crystal, case, functional, remark, initial-state Zn 1s binding-energy shift (relative to its element's mean in the defect-free film) [eV], initial-state Zn 1s binding-energy shift (relative to the same atom without the defect) [eV]
"amorphous multicomponent oxide with In, Ga and Zn cations in a mole ratio of 3:1:2", "Zn atom (bonded to 4 O; 3.19 Å from the defect) at an O vacancy (charge +2; the missing O was bonded to 1 In and 2 Zn; nearest metals Zn at 2.2 Å, In at 2.6 Å, Zn at 2.9 Å, Zn at 3.2 Å and In at 3.2 Å)", r²SCAN, "not checked against measurements; a learned potential made the glass; without the cell's charged background, about 0.2 eV higher per unit of positive charge; with the core hole its sign may differ", -0.30, -0.16
low-density a-InGaZnO4 (ρ = 5.53 g/cm³), "Zn atom (neighbours O at 1.88, 1.91 and 2.00 Å; nearest metal Zn at 3.10 Å; 2.26 Å from the defect) at an O vacancy (charge +2; the missing O was bonded to 1 Ga and 2 Zn; nearest metals Zn at 2.3 Å, Ga at 2.3 Å, Ga at 3.0 Å, Zn at 3.2 Å and Ga at 3.8 Å)", r²SCAN, "not checked against measurements; a learned potential made the glass; includes a lasting rearrangement of the glass; without the cell's charged background, about 0.2 eV higher per unit of positive charge; with the core hole its sign may differ", 1.22, 0.95
amorphous In-Zn mixed oxide with a molar In-to-Zn ratio of 1:5, "Zn atom (neighbours O at 1.92, 1.93, 1.93 and 1.99 Å; nearest metal Zn at 3.12 Å; 2.47 Å from the defect) at interstitial H (charge +1; as a hydroxyl; nearest metals Zn at 2.5 Å, Zn at 2.5 Å, Zn at 2.5 Å, Zn at 2.6 Å and Zn at 2.7 Å)", r²SCAN, "not checked against measurements; a learned potential made the glass; without the cell's charged background, about 0.2 eV higher per unit of positive charge; with the core hole its sign may differ", -0.14, 0.46
amorphous In-Zn mixed oxide with a molar In-to-Zn ratio of 1:3, "Zn atom (bonded to 4 O; 3.89 Å from the defect) at an O vacancy holding two H (charge +2; as one H on metal and a hydroxyl; the missing O was bonded to 2 In and 2 Zn; nearest metals Zn at 1.8 Å, Zn at 2.3 Å, In at 2.5 Å, In at 2.6 Å and Zn at 2.8 Å)", r²SCAN, "not checked against measurements; a learned potential made the glass; without the cell's charged background, about 0.2 eV higher per unit of positive charge; with the core hole its sign may differ", 0.05, 0.01
"amorphous multicomponent oxide with In, Ga and Zn cations in a mole ratio of 2:1:2", "Zn atom (bonded to 4 O; 3.65 Å from the defect) at an O vacancy holding one H (charge +1; as H on metal; the missing O was bonded to 2 Ga and 1 Zn; nearest metals Ga at 1.8 Å, Zn at 2.1 Å, Ga at 2.3 Å, Zn at 2.9 Å and In at 3.2 Å)", r²SCAN, "not checked against measurements; a learned potential made the glass; without the cell's charged background, about 0.2 eV higher per unit of positive charge; with the core hole its sign may differ", -0.02, -0.13
amorphous In-Ga-Zn oxide (In:Ga:Zn = 1:1:2), "Zn atom (bonded to 5 O; 3.22 Å from the defect) at an O vacancy holding two H (charge +2; as one H on metal and a hydroxyl; the missing O was bonded to 2 In and 2 Zn; nearest metals Zn at 1.8 Å, In at 2.1 Å, In at 2.4 Å, Zn at 3.0 Å and Ga at 3.4 Å)", r²SCAN, "not checked against measurements; a learned potential made the glass; without the cell's charged background, about 0.2 eV higher per unit of positive charge; with the core hole its sign may differ", 0.17, -0.01
"amorphous multicomponent oxide with In, Ga and Zn cations in a mole ratio of 2:1:3", "Zn atom (bonded to 4 O; 3.64 Å from the defect) at an O vacancy (charge +2; the missing O was bonded to 1 In and 2 Zn; nearest metals Zn at 2.2 Å, Zn at 2.3 Å, In at 2.4 Å, Zn at 3.1 Å and In at 3.1 Å)", r²SCAN, "not checked against measurements; a learned potential made the glass; without the cell's charged background, about 0.2 eV higher per unit of positive charge; with the core hole its sign may differ", 0.12, 0.00
amorphous In-Zn mixed oxide with a molar In-to-Zn ratio of 1:1, "Zn atom (bonded to 4 O; 2.00 Å from the defect) at an O vacancy (charge 0; the missing O was bonded to 2 In and 1 Zn; nearest metals In at 1.7 Å, Zn at 2.0 Å, In at 2.2 Å, In at 3.1 Å and Zn at 3.8 Å)", r²SCAN, not checked against measurements; a learned potential made the glass; with the core hole its sign may differ, 0.30, 0.47
amorphous In-Ga-Zn oxide (In:Ga:Zn = 1:1:4), "Zn atom (bonded to 4 O; 2.63 Å from the defect) at interstitial H (charge -1; as a hydroxyl; nearest metals Zn at 2.5 Å, Zn at 2.5 Å, Zn at 2.5 Å, Zn at 2.6 Å and Zn at 3.1 Å)", r²SCAN, "not checked against measurements; a learned potential made the glass; metals trap two of the electrons, and in HSE06 such forms are almost never as stable as charge +1; without the cell's charged background, about 0.2 eV higher per unit of positive charge; with the core hole its sign may differ", -0.14, -0.05
amorphous In-Zn oxide (In:Zn = 5:1), "Zn atom (bonded to 4 O; 2.67 Å from the defect) at an O vacancy holding one H (charge +1; as H on metal; the missing O was bonded to 1 In and 2 Zn; nearest metals In at 1.8 Å, Zn at 2.1 Å, Zn at 2.7 Å, In at 3.6 Å and In at 3.6 Å)", r²SCAN, "not checked against measurements; a learned potential made the glass; without the cell's charged background, about 0.2 eV higher per unit of positive charge; with the core hole its sign may differ", 0.41, 0.50
"amorphous multicomponent oxide with In, Ga and Zn cations in a mole ratio of 4:2:3", "Zn atom (neighbours O at 1.91, 1.99, 2.00 and 2.03 Å; nearest metal Zn at 2.76 Å; 2.0 Å from the defect) at an O vacancy (charge +2; the missing O was bonded to 2 In, 1 Ga and 1 Zn; nearest metals Zn at 2.0 Å, In at 2.3 Å, In at 2.4 Å, Ga at 2.5 Å and Ga at 2.7 Å)", r²SCAN, "not checked against measurements; a learned potential made the glass; without the cell's charged background, about 0.2 eV higher per unit of positive charge; with the core hole its sign may differ", 0.68, 0.90
"amorphous multicomponent oxide with In, Ga and Zn cations in a mole ratio of 5:1:3", "Zn atom (neighbours O at 1.93, 2.01, 2.09 and 2.17 Å; nearest metal Zn at 2.92 Å; 2.03 Å from the defect) at an O vacancy (charge +2; the missing O was bonded to 1 In, 1 Ga and 2 Zn; nearest metals Zn at 2.0 Å, Zn at 2.3 Å, In at 2.6 Å, Ga at 2.9 Å and Ga at 3.2 Å)", r²SCAN, "not checked against measurements; a learned potential made the glass; includes a lasting rearrangement of the glass; without the cell's charged background, about 0.2 eV higher per unit of positive charge; with the core hole its sign may differ", 0.68, 0.65